Br substituting for S (Br_S) (next to 3 Nb) in NbSnS4 in P-3m1, no. 164 (sublattice concentration 1/16) was studied in PBE+D3(BJ), where its energy of substitution equals -0.34 eV.

Within SevenNet-l3i5 (machine-learned potential), B substituting for C (B_C) (next to 6 Hf) in Hf3TaC4 in R-3m, no. 166 (sublattice concentration 1/16) is found to have an energy of substitution of 0.90 eV.

Within GGA-PBEsol, P substituting for S (P_S) in pyrite-type NiS2 (sublattice concentration 1/16) is found to have an energy of substitution of -0.21 eV.

Within LAK, Bi substituting for Hf (Bi_Hf) (4-fold site) in Hf3N4 in I4_1/amd, no. 141 (sublattice concentration 1/12) (remark: doubtful: it includes the strain energy of another functional's geometry) is found to have an energy of substitution of 6.74 eV.

Within MACE-MPA-0+D3(BJ) (machine-learned potential), Ga substituting for Ge (Ga_Ge) in GeSiO4 in C222_1, no. 20 (sublattice concentration 1/4) is found to have an energy of substitution of 1.21 eV.

Pt substituting for Cu in Au3Cu in Pm-3m (1 in 8) was studied in revPBE (remark: doubtful: it includes the strain energy of another functional's geometry), where its energy of substitution equals 0.30 eV.

Within GGA-PBE, Al substituting for Ga (Al_Ga) in A15 Mo3Ga in Pm-3n, no. 223 (sublattice concentration 1/8) is found to have an energy of substitution of -0.30 eV.

Within PET-OMat-S (machine-learned potential), In substituting for Cd (In_Cd) (site 6 of 6) in Cd3SSeTe in P3m1, no. 156 (sublattice concentration 1/18) is found to have an energy of substitution of 0.54 eV.